Calculations on the reaction GeCl4(g) + H* → GeCl3* + HCl(g) (exchange with a surface group; the two bonds swap partners) at a surface Si atom on H-covered Si(110) (1.25 nm² cell) with transition-state theory on HSE06-D3(BJ)//r²SCAN+rVV10 (remark: not checked against measurements) yield a log10 k for the surface reaction of the adsorbed reactant (k in s⁻¹, 800 °C) of 2.4 and a log10 k for the surface reaction of the adsorbed reactant (k in s⁻¹, 1000 °C) of 4.1.
With RPBE, we obtain for the asymmetric 47° grain boundary (-3 7 -6)/(-3 1 -6) in C11b MoSi2 (remark: not checked against measurements; a lower structure may exist) a grain boundary energy per unit area of 2.01 J/m2.
With PBEsol + Kubo-Greenwood, we obtain for randomly located carbon interstitial defects (C_i) in hexagonal Co (P6_3/mmc, no. 194) (3.1 defects per 100 lattice sites, initialized ferromagnetically, no phonons, orientationally averaged) (remark: not checked against measurements; functionals differ widely on it) a residual electrical resistivity of the up-spin subband alone (initial moments taken as spin up) of 26 uOhm cm and a spin-down residual resistivity (spin antiparallel to the initial moments) of 41 uOhm cm.
Calculations on a free pair of neutral nickel and gold atoms (lowest-energy state found, separate α and β spatial orbitals) with scalar-relativistic Hartree-Fock (remark: unlike r2SCAN's) yield a net unpaired electron count at an internuclear distance of 1.4 Å of 3, a net unpaired electron count at an internuclear distance of 1.5 Å of 3, a net unpaired electron count at an internuclear distance of 1.6 Å of 3, a net unpaired electron count at an internuclear distance of 1.8 Å of 3, a net unpaired electron count at an internuclear distance of 2 Å of 3 and a net unpaired electron count at an internuclear distance of 2.2 Å of 3.
With r²SCAN+rVV10, we obtain for the band of the N-H stretch of hydrogen-bonded NH bonded to two Si (the lower in wavenumber of 2 such; one mode per cell) at the reacting site after the step N-H* + SiH2I2 → N-SiH2I* + HI on β-Si3N4(0001) with surface densities of 6.0 nm⁻² for NH2 and 6.0 nm⁻² for NH (in-plane cell area of 1.5 nm²) (remark: the product may have lower forms) an average length of the stretching bonds of 1.029 angstrom, a Cartesian IFC between the bonded atoms in the bond direction of 34.6 eV/Å² and a H···N hydrogen-bond length of 1.89 angstrom.
Calculations on gaseous CrO2(NH2)2 (name: diamidodioxochromium) with CCSD(T)//ωB97X-D3(BJ) (remark: not checked against measurements; a large triples correction) yield a vertical electron detachment energy of the anion of 2.52 eV.
With r²SCAN-D4//ωB97X-D3(BJ), we obtain for gaseous SiCl3(OAc) (name: (acetato)trichlorosilane) (remark: not checked against measurements) a vertical IP of 10.28 eV, an IP_ad of 9.81 eV, an adiabatic electron affinity (AEA) of 0.68 eV and a vertical electron detachment energy of the anion of 2.75 eV.
With HSE06-D3(BJ)//r²SCAN+rVV10, we obtain for the reaction O-Hf(NEt2)3* + H2S → O-Hf(NEt2)2(SH)* + HNEt2 (co-reactant's ligand exchange; following O-H* + Hf(NEt2)4 → O-Hf(NEt2)3* + HNEt2; the grafted Hf is bonded to one O and one OH of the surface) on hydroxylated α-cristobalite SiO2(101) with 4.9 single silanols per nm² (A = 1.63 nm² per surface cell) (remark: r2SCAN+rVV10 missed its lab check on barriers; a higher saddle may lie on the way; a lower path may exist) an energy barrier measured from the adsorbed state of 0.91 eV, a transition-state energy relative to the separated reactants of 0.38 eV and an Ea,rev (from adsorbed products) of 1.12 eV.
With r²SCAN, we obtain for fluorine atom occupying an interstitial hole at the (101) twin grain boundary in MnP-type NiSi (preferred segregation site, areal solute density 1/1.01 nm⁻²) a r_min(F–Si) measured from the solute of 1.74 angstrom, a r_min(F–Ni) measured from the solute of 2.00 angstrom, a net Bader charge of the F solute of -0.90 e and a V_Vor(F solute) of 13.7 Å³.
Calculations on the reaction H(g) → H(surface) on H-adsorbed Ni(111) (θ = 9.6 H/nm², initially adsorbate-free surface) (surface area of 0.62 nm² per cell) with rev-vdW-DF2//r²SCAN+rVV10 (remark: r2SCAN+rVV10 missed its lab check; its electronic state is in doubt) yield a mean differential reaction energy over the range from zero to this coverage of -2.99 eV.
Calculations on an O atom (bonded to 2 In and 1 Ga; 3.73 Å from the defect) at interstitial H (charge -1; as a hydroxyl; nearest metals Zn at 2.6 Å, In at 2.8 Å, In at 2.9 Å, In at 3.1 Å and In at 3.1 Å) in amorphous phase of In-Ga-Zn-O with 5:1:3 cation stoichiometry with r²SCAN (remark: not checked against measurements; a learned potential made the glass; metals trap two of the electrons, and in HSE06 such forms are almost never as stable as charge +1; includes a lasting rearrangement of the glass; without the cell's charged background, about 0.2 eV higher per unit of positive charge; with the core hole its sign may differ) yield an O 1s binding energy shift in the initial-state approximation, relative to the O mean in the pristine film of -0.55 eV and an initial-state O 1s core-level binding energy shift relative to the same atom in the defect-free structure of -0.22 eV.
With ωB97M-V//ωB97X-D3(BJ), we obtain for an intermediate of the gas-phase protolysis Ru(dmpd)2 + HCl → Ru(dmpd)Cl + Hdmpd (singlet, whose only reacting bonds are the old Ru-C and the new H-C; Hdmpd: 2,4-dimethyl-1,3-pentadiene, dmpd: 2,4-dimethylpentadienyl) (remark: not checked against measurements) an enthalpy minus the summed enthalpies of the isolated reactants, all at 298 K of 34.2 kJ mol⁻¹.
With ωB97X-D3(BJ), we obtain for the transition state of the gas-phase ligand exchange Rh(CH2CHCHCH2)Cp + AlH3 → RhH(CH2CHCHCH2) + AlH2Cp (singlet path, step 1 of 2) a Rh–C distance (bond broken in the reaction) of 2.17 angstrom, a bond order (Mayer) of the Rh–C bond broken on going from reactants to products of 1.36, an Al–H distance (bond broken in the reaction) of 1.61 angstrom, a bond order (Mayer) of the Al–H bond broken on going from reactants to products of 0.79, a Rh-H bond distance (bond that forms during the reaction) of 2.26 angstrom and a Rh–H Mayer BO (bond made in the reaction) of 0.15.
With r²SCAN+rVV10, we obtain for the reaction P=O + NH3 → P(NH2)-OH of one molecule with one P=O bond in borophosphosilicate glass (Si28B6P4O75, B:P:Si = 3:2:14) (at one 1.45 Å bond picked for a low transition state, with the attacked P bonded to O at 1.45, O at 1.56, O at 1.57 and O at 1.58 Å, and the double bond's O to P at 1.45 Å, the 1st of 2 such) (remark: not checked against measurements; the glass is a bond-switching model) an E(pre-reaction complex) − E(empty glass) − E(free molecule) of -0.57 eV.
Calculations on gaseous AlC9H23N2, the monomer of Al2(tBu)4(CH5N2)2 (CH5N2 has SMILES C[N-]N) (from the crystal with space group P21/c, 2 formula units per primitive cell, an ordered model of a disordered crystal) with rev-vdW-DF2 yield a magnitude of the molecular dipole of 2.65 D.
With r²SCAN, we obtain for an O atom (bonded to 1 Ga and 3 Zn; 3.64 Å from the defect) at an O vacancy (charge 0; the missing O was bonded to 2 In and 1 Ga; nearest metals Ga at 1.5 Å, In at 1.8 Å, In at 2.5 Å, Ga at 3.4 Å and Zn at 3.5 Å) in amorphous phase of In-Ga-Zn-O with 3:1:2 cation stoichiometry (remark: such values missed their lab check; a learned potential made the glass) a C_Q(¹⁷O) of 0.91 MHz and an electric field gradient asymmetry parameter of 0.44.